Simulation summary

| Crystal | Space group | Theory | Result |
|---|---|---|---|
| Tutton salt Rb2Cu(SO4)2·6H2O | - | hybrid DFT (HSE06) | computed bandgap energy 4.55 eV |
| Ba2RhZn2 | C2/m, no. 12 | DFT (r2SCAN) | Ba 5d contribution to N(EF) in states per eV per Ba atom 0.88; Rh 4d contribution to N(EF) in states per eV per Rh atom 0.44; Zn 3d contribution to N(EF) in states per eV per Zn atom 0.008 |
| Pb6Se5 | C2/m, no. 12 | r²SCAN+rVV10 | 46 component of the elastic stiffness tensor in Voigt notation 20.7 GPa |
| RbHoSe2 | R-3m, no. 166 | r²SCAN+rVV10 | enthalpy of formation -2.04 eV/atom |